Simulation summary

Calculations on B1 Bi1 Ca1 S4 (C2/m) with PET-OMAD-S (machine-learned potential) yield a maximum zone-centre phonon frequency ω_max of the modelled cell of 880.1 cm⁻¹.